{"formula": "InF(NH2) → In(NH2) + F (gas phase)", "xc": "PBE0-D3(BJ)//ωB97X-D3(BJ)", "remark": "not checked against measurements", "bond dissociation energy at 0 K [eV]": 3.11}
{"formula": "gas-phase dissociation PCl2(NEtMe) → PCl2 + NEtMe", "xc": "PBE0-D3(BJ)//ωB97X-D3(BJ)", "remark": "not checked against measurements", "bond dissociation energy at 0 K [eV]": 2.94}
{"formula": "MoO2F → MoO2 + F (gas phase)", "xc": "ωB97M-V//ωB97X-D3(BJ)", "remark": "not checked against measurements", "bond dissociation energy at 0 K [eV]": 5.85}
{"formula": "the gas-phase dissociation Si(iPr)3 → Si(iPr)2 + iPr", "xc": "ωB97M-V//ωB97X-D3(BJ)", "remark": "not checked against measurements", "bond dissociation energy at 0 K [eV]": 2.23}
{"formula": "gas-phase dissociation HfCp(NMe2) → Hf(NMe2) + Cp", "xc": "ωB97M-V//ωB97X-D3(BJ)", "remark": "not checked against measurements; spin-contaminated", "bond dissociation energy at 0 K [eV]": 4.18}
{"formula": "InOCl → InCl + O (gas phase)", "xc": "CCSD(T)//ωB97X-D3(BJ)", "remark": "not checked against measurements", "bond dissociation energy at 0 K [eV]": 2.23}
{"formula": "gas-phase dissociation SiH3(StBu) → SiH3 + StBu", "xc": "CCSD(T)//ωB97X-D3(BJ)", "remark": "not checked against measurements", "bond dissociation energy at 0 K [eV]": 3.60}
{"formula": "NBr2 → NBr + Br (gas phase)", "xc": "r²SCAN-D4//ωB97X-D3(BJ)", "remark": "not checked against measurements", "bond dissociation energy at 0 K [eV]": 1.64}
{"formula": "gas-phase dissociation SnMe(OMe) → SnMe + OCH3", "xc": "r²SCAN-D4//ωB97X-D3(BJ)", "remark": "not checked against measurements", "bond dissociation energy at 0 K [eV]": 3.23}
{"formula": "GeH3(NH2) → GeH2(NH2) + H (gas phase)", "xc": "B2GP-PLYP-D3(BJ)//ωB97X-D3(BJ)", "remark": "not checked against measurements", "bond dissociation energy at 0 K [eV]": 3.37}
{"formula": "the gas-phase dissociation MoO2Cl2(AsH3) → MoOCl2(AsH3) + O", "xc": "ωB97M-V//ωB97X-D3(BJ)", "remark": "not checked against measurements; a ground state's spin is unsure", "bond dissociation energy at 0 K [eV]": 5.22}
{"formula": "the gas-phase dissociation SiHF2I → SiHFI + F", "xc": "r²SCAN-D4//ωB97X-D3(BJ)", "remark": "not checked against measurements", "bond dissociation energy at 0 K [eV]": 6.50}
{"formula": "the gas-phase dissociation WCl4 → WCl3 + Cl", "xc": "ωB97M-V//ωB97X-D3(BJ)", "remark": "not checked against measurements", "bond dissociation energy at 0 K [eV]": 3.80}
{"formula": "the gas-phase dissociation BH3(CO) → BH2(CO) + H", "xc": "B2GP-PLYP-D3(BJ)//ωB97X-D3(BJ)", "remark": "not checked against measurements", "bond dissociation energy at 0 K [eV]": 3.22}
{"formula": "the gas-phase dissociation SiF4(py) → SiF4 + pyridine", "case": "py: pyridine", "xc": "ωB97M-V//ωB97X-D3(BJ)", "remark": "not checked against measurements", "bond dissociation energy at 0 K [eV]": 0.40}
{"formula": "the gas-phase dissociation SiH2Br2 → SiH2Br + Br", "xc": "PBE0-D3(BJ)//ωB97X-D3(BJ)", "remark": "not checked against measurements", "bond dissociation energy at 0 K [eV]": 3.86}